Q: What does DFT-r2SCAN give for Zr5N6 (C2/m)?
A: The E_ads(H) from r2SCAN is -0.186 eV.

Q: What does DFT-r2SCAN give for a (12-31)-oriented surface of Pd12Ba2Ge7 (P-6)?
A: The E_ads(H) from r2SCAN is -0.56 eV, the E_ads(S) from r2SCAN is -1.689 eV and the E_ads(H) − E_ads(S) (r2SCAN) is 1.13 eV.